Q: What does DFT-PBE give for Ga1 In2 N4 Y1 in Pmm2, #25?
A: The theoretical density is 7.199 g cm⁻³, the mean NN distance is 2.281 Å, the a-axis lattice constant is 3.303 Å, the lattice parameter b is 4.739 Å, the cell parameter along the c axis is 6.547 Å and the average nearest-neighbor distance at the 6-coordinate Ga site is 2.279 Å.

Task: estimate the DFT-PBEsol result for Ga1 N6 Sc2 Y3 in Cm, #8.
Answer: theoretical density 5.492 g cm⁻³, mean NN distance 2.156 Å, a-axis lattice constant 13.92 Å, lattice parameter b 3.351 Å, cell parameter along the c axis 6.822 Å and β angle of the conventional unit cell 104.1 degrees

Task: estimate the DFT-PBE result for Ag1 Au1 In8 in C222, #21.
Answer: theoretical density 7.843 g cm⁻³, mean NN distance 2.893 Å, a-axis lattice constant 6.577 Å, lattice parameter b 12.05 Å, cell parameter along the c axis 6.537 Å and average nearest-neighbor distance at the 8-coordinate Ag site 2.911 Å

Task: estimate the PBE+D3(BJ) result for TaSSe in P3m1.
Answer: theoretical density 8.175 g cm⁻³, mean NN distance 2.520 Å, a-axis lattice constant 3.360 Å, cell parameter along the c axis 24.26 Å and average nearest-neighbor distance at the 6-coordinate Ta site 2.532 Å

Task: estimate the rev-vdW-DF2 result for Fe1 N2 Pb2 in I4/mmm, #139.
Answer: theoretical density 8.780 g cm⁻³, mean NN distance 2.089 Å, a-axis lattice constant 3.351 Å, cell parameter along the c axis 16.78 Å and average nearest-neighbor distance at the 2-coordinate Fe site 1.821 Å

Q: What does DFT (r2SCAN) give for TaNbP2 in P-6?
A: The theoretical density is 7.721 g cm⁻³, the mean NN distance is 2.439 Å, the a-axis lattice constant is 6.177 Å, the cell parameter along the c axis is 6.557 Å and the average nearest-neighbor distance at the 5-coordinate P site is 2.498 Å.

Q: What does DFT (r2SCAN) give for Mg3 S2 Se1 in R3, #146?
A: The theoretical density is 2.521 g cm⁻³, the mean NN distance is 2.466 Å, the a-axis lattice constant is 7.075 Å, the cell parameter along the c axis is 19.69 Å and the average nearest-neighbor distance at the 4-coordinate Mg site is 2.490 Å.

Q: What does DFT-PBEsol give for Au1 Mn2 Si1 in P4/mmm, #123 (remark: doubtful)?
A: The theoretical density is 10.66 g cm⁻³.

Q: What does DFT (r2SCAN) give for Cu3 In1 Ni3 Sn1 in Pmm2, #25?
A: The theoretical density is 8.327 g cm⁻³, the mean NN distance is 2.432 Å, the a-axis lattice constant is 2.978 Å, the lattice parameter b is 7.407 Å, the cell parameter along the c axis is 5.426 Å and the average distance from the Cu site to its first coordination shell is 2.700 Å.

Task: estimate the DFT-PBEsol result for Ga1 Ni1 Sn1 in I4mm, #107.
Answer: theoretical density 8.030 g cm⁻³, mean NN distance 2.583 Å, a-axis lattice constant 2.971 Å, cell parameter along the c axis 11.58 Å and average nearest-neighbor distance at the 12-coordinate Ni site 2.745 Å

Q: What does DFT-PBE give for Nb1 Si2 Y1 in Pmn21, #31?
A: The theoretical density is 5.433 g cm⁻³, the mean NN distance is 2.593 Å, the a-axis lattice constant is 3.768 Å, the lattice parameter b is 7.231 Å, the cell parameter along the c axis is 5.338 Å and the average nearest-neighbor distance at the 7-coordinate Y site is 2.933 Å.

Q: What does rev-vdW-DF2 give for PbZrS3 in R3m?
A: The theoretical density is 5.323 g cm⁻³, the mean NN distance is 2.614 Å, the a-axis lattice constant is 3.737 Å, the cell parameter along the c axis is 30.53 Å and the average nearest-neighbor distance at the 3-coordinate S site is 2.613 Å.